DFT results

1. interstitial C defect in the near-interface region of a SiO2/4H-SiC(11-20) stack, 0.9 Å into the amorphous SiO2 from interface 1, bonded to 1 C + 1 O at charge +2, bonded to 1 O at charge -2: r2SCAN meta-GGA (remark: one site in one model; a metastable level in HSE06; includes a wider rearrangement of the stack; the defect moves or rebonds away from this site; not converged with the cell's size; its depth differs with its charge; the same calculation in HSE06 missed its lab check) Fermi level above the 4H-SiC VBM at which charge states -1 and -2 have equal formation energy 2.24 eV